First-principles data

We ran PBE+U on double perovskite La$_2$CrFeO$_6$ (space group P2$_1$/c) and found that its unit cell dimension a is 5.577 Å, its unit cell dimension b is 5.631 Å, its unit cell dimension c is 9.675 Å and its cell angle beta (conventional cell) is 125.2 deg.